Crystal & System & Theory & Remark & Core-level In 3d5/2 binding-energy shift (relative to the substrate's own line) [eV] & Initial-state part of the In 3d5/2 shift (relative to the substrate's own line) [eV] & Final-state (screening) part of the In 3d5/2 shift (relative to the substrate's own line) [eV] \\
\hline
bare InP(110) & surface In atom (bonded to 3 P, and to As of the adsorbate; 0.5 Å below the adsorbate-free surface's top heavy atom) beside intact adsorbed AsH3, coverage 0.68 per nm² & r²SCAN ΔSCF on r²SCAN+rVV10 geometries & its lab check passed, but had no case like this & 0.15 & -0.02 & 0.17 \\